Simulation summary

formula  symmetry  system  method  remark  result
zinc oxide  #186  F on O's site at the prismatic stacking fault on (11-20), 1/2[1-101] translation, in the +1 charge state  r2SCAN  -  net atomic charge of F from Bader analysis, site nearest the fault plane -0.81 e; dNN(F), site closest to fault plane 2.075 Å; Bader charge of F far from the fault -0.81 e; shortest bond length of F in the bulk-like region away from the fault 2.162 Å
N_O in amorphous In-Ga-Zn-O (In:Ga:Zn = 4:2:3)  -  O site with Zn–O = 1.94 Å and In–O = 2.12, 2.24, 2.28 Å before defect formation  r2SCAN  a learned potential made the glass; not checked against measurements, and a related check on crystals missed; one site in one model  (-1/+1) defect level above the top of the valence band 0.39 eV
neighbouring pair of S vacancies in one S sublayer of free-standing monolayer 1T-ZrS2  -  -  HSE06  a shallow level, mostly set by the cell's size; depends on the cell's size; an unsure charge correction; such values missed their lab check  (+1/+2) defect level above the top of the valence band 1.48 eV; (+1/+2) defect level below the bottom of the conduction band 0.57 eV; CTL (+2/+1) w.r.t. vacuum -5.63 eV
N_O in amorphous In-Ga-Zn-O (In:Ga:Zn = 3:2:1)  -  O site originally coordinated by three In at 2.08, 2.13 and 2.27 Å, Fermi level at the CBM, relative to ½N2 and ½O2  HISS  a learned potential made the glass; not checked against measurements, and a related check on crystals missed; a single hole may be bound too weakly; one site in one model  formation energy in charge state 0 4.64 eV
Co(iPr-amd)2 adsorbed on Al/Co-terminated CoAl(110)  -  iPr-amd: N,N'-diisopropylacetamidinate  optB88-vdW//rev-vdW-DF2  the same calculation in rev-vdW-DF2 missed its lab check on binding energies; the program warned about an electronic state  harmonic ΔG_ads at 200 °C, 10 Pa -1.30 eV; harmonic ΔG_ads at 300 °C, 10 Pa -0.95 eV; harmonic ΔG_ads at 400 °C, 10 Pa -0.60 eV
atomistic model 2 of a layer of SiO2 on top of Si3N4  -  Si atom (bonded to 1 H at 1.43 Å and 3 N at 1.69 to 1.73 Å; 5.6 Å into the amorphous Si3N4 from the interface) in a stack  HSE06  one small model of the interface  ground-state IAO charge of Si 1.33 e
dried a-SiO2 with strained, exposed Si sites and 1.4 free OH/nm²  -  aniline adsorbed, cell footprint 1.45 nm²  rev-vdW-DF2//r²SCAN+rVV10  not checked against measurements; one patch of a glass that a learned potential made; the slab has a lower form  adsorption energy for molecular (undissociated) adsorption, negative if favorable -1.64 eV
trinickel silicide  #221  N interstitial defect  r2SCAN  not checked against measurements  relative formation energy of N (most stable site = 0) under extreme Ni-rich conditions, at which a native defect forms at no energy cost 0.00 eV; relative formation energy of N (most stable site = 0) under extreme Si-rich conditions, at which a native defect forms at no energy cost 0.00 eV; formation energy relative to the most stable N site, at the midpoint of the chemical potential range 0.00 eV
osmium monosilicide  #221  monocrystalline, zero surface specularity, mean over crystallographic orientations  RPBE + a Boltzmann size-effect model  not checked against measurements; its bulk resistivity comes from a calculation that missed its lab check  thin-film resistivity at 295 K and 5 nm thickness 19.0 micro-ohm cm; thin-film resistivity at 295 K and 10 nm thickness 12.7 micro-ohm cm; thin-film resistivity at 295 K and 20 nm thickness 9.03 micro-ohm cm; thin-film resistivity at 295 K and 50 nm thickness 6.55 micro-ohm cm
clean Ru(0001)  -  reaction Ru(PhEt)(Et-chd) → Ru(PhEt)* + Et-chd* (Ru(PhEt)(Et-chd) = (1-ethyl-1,4-cyclohexadiene)(ethylbenzene)ruthenium) at a full inhibitor layer of aniline (bound by aniline → C6H6N* + ½ H2; 1.9 per nm²), cell footprint 1.57 nm²  optB88-vdW//r²SCAN+rVV10  not checked against measurements; an unconfirmed saddle; the inhibitors move aside, over an unknown barrier  transition-state level, with the zero of energy at the separated reactants 1.02 eV; activation energy from the adsorbed state 2.27 eV; transition-state destabilization by the inhibitor (positive if raised), inhibited minus uninhibited surface at their respective best sites 2.84 eV
AbA BcB CaC van der Waals homostructure of 3 MoS2 layers  -  stacking written from the bottom layer up, anion sites capitalized, field D/ε0 applied normal to the layers, positive toward the top, no relaxation in the field  rev-vdW-DF2  not checked against measurements  area-normalized OOP electronic polarizability over ε_0 (slope of the potential step ΔV vs. applied field) 15.69 Å
S⁺ fragment ion production via e⁻ + IrS2 → IrS + S⁺ + 2e⁻ in the gas phase  -  -  ωB97M-V//ωB97X-D3(BJ)  not checked against measurements; spin-contaminated  minimum energy thermochemically required for the reaction at 0 K 14.22 eV
the gas-phase reaction SiCl2(OiPr)2 → SiCl(OiPr)2 + Cl  -  -  a collision-limit estimate on CCSD(T)//PBE0-D3(BJ)  not checked against measurements  log₁₀ of the upper-bound high-pressure-limit rate coefficient in s⁻¹ at 200 °C -35.2; log₁₀ of the upper-bound high-pressure-limit rate coefficient in s⁻¹ at 300 °C -25.9; log₁₀ of the upper-bound high-pressure-limit rate coefficient in s⁻¹ at 400 °C -19.4
diamond cubic silicon  #227  complex formed by a Fe interstitial defect and a substitutional Al impurity, charge 0, spin 3/2, about Cs symmetry, nucleus: Si with 4 Si at 2.32 to 2.35 Å, 4.82 Å from the atom with the most spin  PBEsol on HSE06 geometries  the isotropic part lacks core polarization  isotropic hyperfine constant a(²⁹Si) -6.01 MHz; ²⁹Si anisotropic hyperfine parameter b (with A∥ = a + 2b) -2.15 MHz
one F atom on the otherwise adsorbate-free, distorted (100) surface of cubic TaN  -  -  transition-state theory on rev-vdW-DF2  the same calculation in r2SCAN+rVV10 missed its lab check on barriers; a soft, vacancy-free slab, unlike the real crystal  per-path rate constant for hopping in the lowest-barrier direction at 25 °C 0.0048 s⁻¹; per-path rate constant for hopping in the lowest-barrier direction at 100 °C 4.8 s⁻¹; per-path rate constant for hopping in the lowest-barrier direction at 250 °C 13000 s⁻¹; per-path rate constant for hopping in the lowest-barrier direction at 400 °C 1e+06 s⁻¹
wurtzite aluminum nitride  -  complex formed by a H interstitial defect and an Al-site vacancy, charge -2, Cs symmetry, local vibrational mode: the highest of 3, mainly a stretch of N-H  r2SCAN  -  change in harmonic wavenumber upon deuteration at the defect's H site -870.2 cm⁻¹; harmonic frequency ratio r = ω(H)/ω(D) for deuterium substitution of the defect's hydrogen 1.369; harmonic wavenumber shift Δν for ¹⁵N-for-¹⁴N substitution at one nitrogen atom 1.03 Å from the defect's hydrogen -6.9 cm⁻¹
clean α-Al2O3(0001) slab  -  surface Al atom (bonded to H and 3 O; 0.6 Å above the adsorbate-free surface's top heavy atom) beside reacted trisilylamine (split into H8NSi3 (on Al and O) and H (on Al)), adsorbed at an areal density of 0.73/nm²  PBEsol ΔSCF on r²SCAN+rVV10 geometries  its lab check passed, but had no case like this; other products may be lower  Al 2p3/2 relative binding energy (substrate line set to zero) -0.92 eV
bcc molybdenum  -  He interstitial defect, in the energetically most favorable arrangement on its migration route  PBEsol  this method missed its lab check  defect relaxation volume 5.6 Å3
clean W(110)  -  reaction [C2H6N]* + Hf(MeCp)2Me(OMe) → Me* + [C2H6N]Hf(MeCp)2(OMe) (Hf(MeCp)2Me(OMe) = methoxo(methyl)bis(methylcyclopentadienyl)hafnium) at a full inhibitor layer of bis(dimethylamino)dimethylsilane (bound by SiMe2(NMe2)2 → SiC4H12N* + C2H6N*; 1.3 per nm²), cell footprint 1.48 nm²  optB88-vdW//r²SCAN+rVV10  not checked against measurements; from a constrained structure, not a true saddle  transition-state level, with the zero of energy at the separated reactants 1.71 eV; activation energy from the adsorbed state 2.67 eV
pristine TiN(100)  -  reaction CF3C2H4SH → C3H4F3S* + H* (by C-H scission, with the H going to the surface's N), 1.16 nm² supercell, gas pressure 10 Pa  transition-state theory on optB88-vdW//r²SCAN+rVV10  r2SCAN+rVV10 missed its lab check on sticking probabilities; the product can fall back, so it assumes a further step that takes 1 s; with estimated vibrations  log10 of net reaction events per site per second at 150 °C, disregarding competing reactions -11.1; log10 of net reaction events per site per second at 250 °C, disregarding competing reactions -11.7; log10 of net reaction events per site per second at 350 °C, disregarding competing reactions -12.1; log10 of net reaction events per site per second at 450 °C, disregarding competing reactions -12.3
the reaction Si2H6* → 2 SiH3* on Rh(111) precovered with 4.0 Cl per nm²  -  1.01 nm² cell  RPBE//rev-vdW-DF2  it may split as it lands; the path may rise further; only an estimate, as no saddle converged; further bonds break past the saddle; the reactant is unbound in this method, so this means little  Ea from the adsorbed reactant 0.12 eV
an isolated pair of neutral Co and La atoms  -  lowest electronic state found  scalar-relativistic r²SCAN  -  ε_HOMO(R = 0.3 Å) -2.09 eV; ε_HOMO(R = 0.35 Å) -6.37 eV; ε_HOMO(R = 0.4 Å) -2.63 eV; ε_HOMO(R = 0.45 Å) -3.00 eV; ε_HOMO(R = 0.5 Å) -3.15 eV; ε_HOMO(R = 0.6 Å) -3.25 eV
GaN(0001) with OH and H2O coadsorbed in a 3:1 ratio and occupying all top-layer Ga sites  -  band of the torsion of OH bonded to Ga (the 2nd highest in wavenumber of 4 such; 2 modes per cell), cell covering 1.0 square nanometres  rev-vdW-DF2  the slab has an unscreened polarization field  intensity-weighted mean harmonic frequency 522 cm⁻¹
anatase TiO2 with 4 Al for Ti and 2 O vacancies in 12 formula units  -  lowest arrangement found, stress-free, space group C2/c, the ideal anatase cell's axes a ≤ b, single domain at 0 K and fixed strain  LDA  the same calculation in r2SCAN+rVV10 missed its lab check  lowest eigenvalue of ε(0) 13.4; middle principal value of the diagonalised static permittivity tensor 15.2; largest eigenvalue of the static dielectric tensor 19.0